First-principles data

Q: What does r2SCAN+D4+SOC give for ZnSrF5 [C2/c, no. 15] (remark: doubtful: the average over energy may be far from the value at the Fermi level itself, and can even change the other way)?
A: The DOS within ~0.4 eV of EF is 0.571 states/eV per atom.

Task: estimate the LDA result for tellurium-site sulfur (S_Te) (site 2 of 2) in La4GeTe3 [Cmmm, no. 65] (on 1 of 12 sublattice sites) (remark: doubtful: it includes the strain energy of another functional's geometry).
Answer: substitutional energy -1.22 eV